Calculated properties

* Ba2MoTcO6 (Fm-3m), double counting: fixed, bands: r2scan, kelvin: 600: r2SCAN+DMFT at 600 K with a fixed double counting magnetic-ion contribution to the states at the poorer edge of the DMFT gap (0 if there is no gap or a wide band sets it) 0.00 %
* terbium magnesium sulfide (Tb2MgS4) (Fd-3m): HSEsol (remark: 4f levels left out) calculated band gap 2.55 eV
* OsSbO4 (P21/m): r2SCAN linear response, Monte Carlo T_N (linear response) 684 K
* BeB9O13(OH)3 (P1): hybrid DFT (HSE06) calculated direct gap Eg^dir 9.47 eV